DFT results

## clean ruthenium (0001) surface, reaction Ru(tmm)(CO)3 → C7H5O3Ru* + H* (by C-H scission; Ru(tmm)(CO)3 = tricarbonyl(trimethylenemethane)ruthenium) at a full inhibitor layer of imidazole (bound by imidazole → C3H3N2* + ½ H2; 4.4 per nm²), less one molecule per cell,, 1.57 nm² cell
r2SCAN+rVV10 results
remark: not checked against measurements
final-state energy with products adsorbed, relative to reactants at infinite separation: -0.91 eV

## monoclinic HfO₂(001) after amination to coverages of 3.8 nm⁻² bridging NH₂ and 3.8 nm⁻² bridging OH, HfCl4 adsorbed on a full inhibitor layer of butanethiol (bound by BuSH + NH2* → C4H9S* + NH3; 3.8 per nm²), less one molecule per cell,, 1.06 nm² cell
transition-state theory on rev-vdW-DF2//r2SCAN+rVV10 results
remark: not checked against measurements; the slab has a lower form; with estimated vibrations
E_a(molecular desorption, 250 °C) in the Arrhenius rate law: 1.75 eV
150 °C rate constant for desorption as the intact molecule, as log10(k/s⁻¹): -3.0
250 °C rate constant for desorption as the intact molecule, as log10(k/s⁻¹): 1.0
350 °C rate constant for desorption as the intact molecule, as log10(k/s⁻¹): 3.7

## clean cobalt (0001) surface, reaction HfCl4 → HfCl3* + Cl* at a full inhibitor layer of trimethoxy(propyl)silane (bound by Si(nPr)(OMe)3 → SiC6H15O3* + ½ H2; 1.4 per nm²), 1.47 nm² cell, gas at 10 Pa
transition-state theory on optB88-vdW//r2SCAN+rVV10 results
remark: not checked against measurements; a higher saddle may lie on the way; no saddle was found; the products lie above the transition state; with estimated vibrations
lg(r_f / s⁻¹) per site, reverse reaction excluded, T = 250 °C: 3.4

## clean copper (111) surface, reaction Ru(acac)3 → Ru(acac)2* + acac* (Ru(acac)3 = tris(acetylacetonato)ruthenium), 1.48 nm² cell
optB88-vdW//r2SCAN+rVV10 results
remark: not checked against measurements
final-state energy with products adsorbed, relative to reactants at infinite separation: -1.09 eV

## 2×1-reconstructed Ge(100) with both atoms of each dimer terminated by one H apiece, reaction MoF6 → MoF5* + F*, 1.28 nm² cell
optB88-vdW//r2SCAN+rVV10 results
remark: r2SCAN+rVV10 missed its lab check on barriers; a structure isn't fully relaxed; its electronic state is in doubt
transition-state energy referenced to the reactants at infinite separation: 0.87 eV

## clean tungsten (110) surface, reaction [C5H4N]* + Mo(cht)(CO)3 → [C5H4N]Mo(cht)(CO)2* + CO (Mo(cht)(CO)3 = tricarbonyl(cycloheptatriene)molybdenum) at a full inhibitor layer of pyridine (bound by pyridine → C5H4N* + ½ H2; 4.7 per nm²), 1.48 nm² cell, gas at 10 Pa
transition-state theory on optB88-vdW//r2SCAN+rVV10 results
remark: not checked against measurements; a higher saddle may lie on the way; a spectator ligand has slipped on or left its metal; an unconfirmed saddle; with estimated vibrations
log10 of the net rate per site in s⁻¹ at 150 °C, ignoring competing reactions: -29.4
log10 of the net rate per site in s⁻¹ at 250 °C, ignoring competing reactions: -24.7
log10 of the net rate per site in s⁻¹ at 350 °C, ignoring competing reactions: -21.4

## clean TiN(100), reaction Ru(tmm)(CO)3 → Ru(tmm)(CO)2* + CO* (Ru(tmm)(CO)3 = tricarbonyl(trimethylenemethane)ruthenium) at a full inhibitor layer of 1,3-dimethylimidazol-2-ylidene (bound by IMe → C5H7N2* + ½ H2; 3.4 per nm²), 1.78 nm² cell
rev-vdW-DF2//r2SCAN+rVV10 results
remark: not checked against measurements; a product has no bond to the surface, and might desorb; its electronic state is in doubt
final-state energy with products adsorbed, relative to reactants at infinite separation: 0.03 eV

## clean molybdenum (110) surface, reaction AlCl3 → AlCl* + Cl* + Cl* at a full inhibitor layer of (dimethylamino)trimethylsilane (bound by SiMe3(NMe2) → SiC5H14N* + ½ H2; 2.0 per nm²), less one molecule per cell,, 1.54 nm² cell, gas at 10 Pa
transition-state theory on optB88-vdW//r2SCAN+rVV10 results
remark: not checked against measurements; an upper limit; with estimated vibrations
log10 of the net rate per site in s⁻¹ at 150 °C, ignoring competing reactions: 4.3
log10 of the net rate per site in s⁻¹ at 250 °C, ignoring competing reactions: 4.3
log10 of the net rate per site in s⁻¹ at 350 °C, ignoring competing reactions: 4.3